Simulation summary

formula & symmetry & case & method & remark & result \\
\hline
C$_{10}$H$_{24}$As$_2$O$_4$ & C2/m & - & rVV10 & - & density ρ 1.559 g/cm³; nearest-neighbor distance averaged over all atoms 1.237 Å; cell length a 12.52 Å; b lattice parameter 8.412 Å; c lattice constant 8.315 Å; angle β between the conventional lattice vectors a and c 119.3 ° \\
Rb$_2$GeBr$_3$Cl$_2$I & Cm & Cm configuration, 50% heteroatomic pairs & HSE06 & doubtful: it includes the strain energy of another functional's geometry & energy per atom referenced to the Cm-ordered phase with 60% unlike pairs 1.550 meV per atom \\